1. Ga₃AsSb₂ (space group I4̄m2): PBEsol volume 26.6 Å3/atom
2. HfGe5N8 (space group I-4), neutral N vacancy (next to 2 Ge and 1 Hf), 28-atom cell: PBEsol (remark: doubtful: the moment doesn't fit the electron count, so bands are partly filled on this k-mesh) total magnetic moment per cell 0.682 μB, largest single-site spin moment (m_max) 0.082 μB
3. SnSi₃O₈ (space group Immm), Ag_Si defect (6-fold site), substitution level 1/12: r2SCAN substitution energy 10.15 eV
4. antifluorite Li2Te (space group Fm-3m), (111) surface, 11.2 Å film: HSE06@PBE electron affinity 1.48 eV
5. MoTiN₂ (space group P3̄m1), (101̄0)-oriented surface, film 7.4 angstroms in thickness: PBE work function Φ 4.29 eV
6. delta-gallium selenide (space group P6₃mc), two-dimensional crystal, 1 ML: HSE06 ionization energy 6.34 eV; vs measured: GaSe (phase not stated): ionisation energy 5.4 eV
7. BiSbSeTe₂ (space group P1), Sn_Bi defect (next to 4 Se and 2 Te), substitution level 1/6: PBE+D3(BJ) lattice constant a 4.228 Å, b lattice parameter 7.289 Å, lattice parameter c 10.21 Å, average bond length at the dopant site (6 nearest neighbors) 2.992 Å, relative variation of the volume per atom -1.192 %
8. β-tin silicon (space group I4₁/amd), (110)-oriented surface, film 11.9 angstroms in thickness: PBE (remark: doubtful: the k-mesh, or the interpolation on it, may be too coarse) mean density of states in a window of roughly ±0.2 eV centred on E_F 0.427 states/eV per atom
9. niobium nitride, (112̄0)-cut slab, approximately 7 Å thick, with Ta on the outermost Nb sites: optB86b-vdW work function Φ 4.68 eV
10. Sn₄Pt (space group Ccce): LAK (remark: doubtful) mean density of states in a window of roughly ±0.4 eV centred on E_F 0.318 states/eV per atom
11. chalcopyrite lithium indium telluride, neutral Li_In defect, 32-site supercell, all Δμ = 0 relative to the elemental phases: PBEsol (remark: doubtful) formation energy 1.28 eV
12. vanadium(II) fluoride (space group P4₂/mnm), neutral v_V defect, 24-atom supercell, V-rich conditions: PBE formation energy -0.86 eV
13. W2MoSi6 (space group C222): PBEsol (remark: doubtful: it includes the strain energy of another functional's geometry) E_f -0.44 eV per atom
14. WHfO₄ (space group P2₁), neutral V_O defect (site 4 of 4), 24-atom host supercell: PBEsol mean outward displacement of first-shell atoms from the defect site -0.049 Å, maximum host-atom displacement Δr_max 0.074 Å
15. Y₂MgTe₄ (space group P6̄m2): PBE calculated largest gap near E_F 1.044 eV, calculated electronic gap between occupied and empty levels 1.044 eV
16. rutile TiO2 (space group P42/mnm), (100) surface, 13.9 Å film: PBEsol electron affinity 5.42 eV; vs measured: TiO2 (rutile, P42/mnm): electron affinity 3.9 eV (approximate)
17. HfSTe (space group P3m1), two-dimensional crystal, 3 ML: vdW-DF-C09 (remark: doubtful) work function Φ 4.85 eV
18. CuPt-ordered GaInAs₂, Cd_Ga defect, substitution level 1/7: r2SCAN lattice constant a 4.170 Å, lattice parameter c 20.64 Å, average bond length at the dopant site (4 nearest neighbors) 2.640 Å, relative variation of the volume per atom 1.117 %
19. tungsten sulfoselenide (space group C2/m), two-dimensional crystal, 1 ML: r2SCAN+D3(BJ)-ATM ionization energy 5.57 eV
20. AuInTe2 (space group P3m1), (11-20) surface, 9.1 Å film: LDA electron affinity 4.27 eV
21. GeC₅Si₂ (space group Cm), (010)-oriented surface, film 6.0 angstroms in thickness: HSE06@PBE ionization energy 5.61 eV
22. hcp gold (space group P6₃/mmc), (0001)-oriented surface, film 12.0 angstroms in thickness: LDA (remark: doubtful: it includes the strain energy of another functional's geometry) surface energy γ 1.12 J/m^2; vs measured: Au (fcc, Fm-3m): mean surface energy 1.4 J/m²
23. MoWSTe₃ (space group Pmc2₁): PBE0@PBE calculated smallest direct gap 1.927 eV
24. VIrO4 (space group Cmmm), (100) surface, 12.6 Å film: LDA mean density of states in a window of roughly ±0.2 eV centred on E_F 0.791 states/eV per atom